Computed values

An Y–Lu defect pair (Y_Hf–Lu_Hf) in monoclinic hafnia in P21/c (charge -1, spin 1/2, about C1 symmetry, nucleus: Hf with 7 O at 2.05 to 2.21 Å, 2.1 Å from the atom with the most spin) was studied in r2SCAN on HSE06 geometries (remark: this charge is never the stable one; the isotropic part lacks core polarization), where its ¹⁷⁷Hf isotropic hyperfine parameter a_iso equals -20.5 MHz and its ¹⁷⁷Hf anisotropic hyperfine parameter b (A∥ = a + 2b) equals -0.70 MHz.

A H–Ga defect pair (H_i–Ga_Hf) in ordered Hf0.5Zr0.5O2 in Pc (polar orthorhombic phase, Hf and Zr in alternate (001) planes, charge +1, spin 1/2, about C1 symmetry, nucleus: Hf with 7 O at 2.09 to 2.29 Å, 3.49 Å from the atom with the most spin) was studied in PBEsol on HSE06 geometries (remark: a lower, rearranged state exists; the isotropic part lacks core polarization), where its ¹⁷⁷Hf isotropic hyperfine parameter a_iso equals -11.3 MHz and its ¹⁷⁷Hf anisotropic hyperfine parameter b (A∥ = a + 2b) equals -0.26 MHz.

A vacancy–Hf defect pair (V_N–Hf_Al) in AlN (aluminum nitride) (charge 0, spin 1, about Cs symmetry, nucleus: Hf with 4 N at 2.07 to 2.90 Å, part of the defect and with the most spin) was studied in PBEsol on HSE06 geometries (remark: hardly checked against measurements for such a metal; the orbital term is left out, and may be large; the isotropic part lacks core polarization), where its ¹⁷⁷Hf isotropic hyperfine parameter a_iso equals 14.8 MHz and its ¹⁷⁷Hf anisotropic hyperfine parameter b (A∥ = a + 2b) equals 7.29 MHz.